DFT results

- MoO2Cl2 adsorbed on Cl-terminated Si(111), with one Cl on each top Si atom, non-dissociative adsorption, θ = 0.87 nm⁻²: r2SCAN+rVV10 min. nonbonded d(Mo···Cl), Mo in adsorbate, Cl in surface 4.13 Å, largest Mo-O bond length change upon adsorption 0.002 Å, largest Mo-Cl bond length change upon adsorption 0.001 Å